Simulation summary

| compound | space group | case | functional | remark | result |
|---|---|---|---|---|---|
| Ge3Si5C4 | #6 | -2.4% (100) biaxial strain | r²SCAN | doubtful | total energy per atom referenced to zero strain 11.38 meV per atom |
| Zr3N2 | R-3c | -1.5% biaxial strain in the (10-10) plane | SevenNet-l3i5 (machine-learned potential) | - | total energy per atom referenced to zero strain 6.064 meV per atom; average in-plane normal stress (+ tensile, − compressive) -4.464 GPa |